Calculated properties

3-hexyne adsorbed on diamond(100)-(2×1), with one H on each dimer atom, coverage 0.99 per nm², intact; r²SCAN+rVV10; minimum non-bonding separation of adsorbate C from surface H 2.75 angstrom
(3-dimethylaminopropyl)dimethylindium adsorbed on α-cristobalite SiO2(101) with 4.9 single silanols per nm², coverage 0.61 per nm², intact; r²SCAN+rVV10; minimum non-bonding separation of adsorbate C from surface H 2.27 angstrom; largest Δd(In-N) on adsorption -0.022 angstrom; largest Δd(In-C) on adsorption 0.020 angstrom
imidazole adsorbed on hydroxylated α-Al2O3(0001), with 15.3 bridging OH per nm², coverage 0.73 per nm², intact; r²SCAN+rVV10; minimum non-bonding separation of adsorbate C from surface H 2.35 angstrom
3-hexyne adsorbed on Si(100)-(2×1), with one H on each dimer atom, coverage 0.85 per nm², intact; r²SCAN+rVV10 (remark: at best metastable, as a reacted form is lower in r2SCAN+rVV10); minimum non-bonding separation of adsorbate C from surface H 2.66 angstrom